monoclinic HfO2 in P21/c, As on O's site, on the O site with 3 Hf neighbours at a mean 2.08 Å, net spin 0 μB at charge +1 and 1 μB at charge 0 | DD-r2SCAN (remark: it has rearranged away from the named sites; one charge is never the lowest (negative U)) | mass-weighted displacement ΔQ between the charge states (+1/0) 5.35 amu^½ Å | largest displacement of an atom between the charge states (+1/0) 0.49 Å
wurtzite GaN in P63mc, Ge on N's site, net spin 2 μB at charge +1 and 1 μB at charge 0 | HSE06 hybrid DFT | mass-weighted displacement ΔQ between the charge states (+1/0) 1.63 amu^½ Å | largest displacement of an atom between the charge states (+1/0) 0.10 Å
beta-silicon nitride, H-C pair (H_i–C_Si), charge -1, atom: C with 1 H at 1.09 Å and 3 N at 1.48 to 1.54 Å, part of the defect | HSE06 ΔSCF on r2SCAN geometries (remark: such values missed their lab check) | core-level C 1s binding-energy shift (relative to C on Si's site at charge 0) -2.07 eV
regular Si-O bond near the a-HfO2/a-SiO2 interface, 1.3 Å into the amorphous SiO2 from interface 1, total charge 0, reaction: Si-O + H2O → Si-OH + H-O | r2SCAN + transition-state theory with a kT/h prefactor (remark: one path at one site in one model; not checked against measurements) | log10 of the zero-point-corrected forward rate per second (at 125 °C) -31.5 | log10 of the zero-point-corrected forward rate per second (at 400 °C) -13.2 | log10 of the zero-point-corrected reverse rate per second (at 125 °C) 0.9 | log10 of the zero-point-corrected reverse rate per second (at 400 °C) 6.0
(111) face of copper with one phosphorus atom incorporated substitutionally in its first atomic layer | BEEF-vdW on rescaled rev-vdW-DF2 geometries (remark: the same calculation in rev-vdW-DF2 missed its lab check on pure metals) | substitution energy (P taken from gaseous PH3 minus 3/2 H2, Cu returned to solid Cu) -0.68 eV | segregation energy (from the like site 4.1 Å deep, negative if this site is favored) -0.72 eV
CF3CO/Ru(0001) | rev-vdW-DF2 (remark: this method missed its lab check) | formation energy (against H2O(g), CH4(g), HF(g) and H2(g)) 3.48 eV
SiH3(NMe2) adsorbed on α-cristobalite SiO2(101) with 4.9 F per nm², undissociated, 0.61 molecules/nm² | RPBE-D3//r2SCAN+rVV10 (remark: not checked against measurements) | adsorption energy (negative if bound) -0.35 eV
polar Pca2₁ phase of Hf0.5Zr0.5O2 with 6.25 cat.% Ca and compensating vacancies on 3.12% of O sites, biaxially strained (-2%) (001) film, one Hf15Zr15Ca2O62 special quasi-random supercell, monodomain state, direction 1 the long axis and direction 3 the polar axis, with P measured from fluorite | DFT (PBEsol) (remark: not checked against measurements) | piezoelectric constant d33,f of a clamped film (along its normal) -1.46 pm/V